Rb$_3$SbTe$_3$ (R3m, no. 160), at the lattice parameters of Cs$_3$SbTe$_3$ by B3PW91 -> calculated lowest direct bandgap 2.317 eV
Si5C3 (I-42m), +1.5% uniaxial strain along [001] by DFT (r2SCAN) -> average transverse strain -0.363 %
Li$_2$HfCl$_6$ (R-3, no. 148), under uniaxial strain of -2% in the [11-20] direction by rVV10 -> E$_{strain}$ 1.274 meV per atom, uniaxial stress σ (positive in tension) -0.928 GPa
Cs3K2AgSb2 (R-3m), -4.5% biaxial strain in the (0001) plane by DFT (LDA) -> calculated VBM–CBM gap 1.30 eV
InGa$_2$Al$_3$As$_6$ (P3m1, no. 156), (0001) biaxial strain, ε = +3% by PET-OMAD-S+D3(BJ) (machine-learned potential) -> mean atomic volume 24.0 Å^3/atom
Ti$_2$SSe$_2$Te (P3m1, no. 156) by HSE06+D3(BJ) -> frequency of the lowest Γ-point optical mode (negative values denote imaginary frequencies) 39.99 cm-1
CoNiCuAl$_2$ (P3m1, no. 156) by hybrid DFT (HSE06) -> calculated VBM–CBM gap 0.00 eV
Cu$_3$TaS$_3$Te (R3m, no. 160), [0001], [1-100] shear strain component = +2.25% by DFT (r2SCAN) -> E$_{strain}$ 1.158 meV per atom, shear stress τ 0.747 GPa